DFT results

formula  space group  theory  energy of formation [eV/atom]
Ag3Au4Mn2  C2/m, #12  r2SCAN meta-GGA  -0.17
Ti2Ru3Ni2Al3  P4mm  DFT (PBEsol)  -0.68